Computed values

Crystal & System & Functional & Remark & Isotropic ¹⁷⁷Hf hyperfine coupling a [MHz] & Axial ¹⁷⁷Hf hyperfine coupling b (A∥ = a + 2b) [MHz] \\
\hline
monoclinic hafnia & Ti$_{\mathrm{Hf}}$–O$_{\mathrm{i}}$, charge -1, spin 1/2, about C1 symmetry, nucleus: Hf with 7 O at 2.05 to 2.25 Å, 3.16 Å from the atom with the most spin & PBEsol on HSE06 geometries & this charge is never the stable one; the isotropic part lacks core polarization & -9.50 & -0.33 \\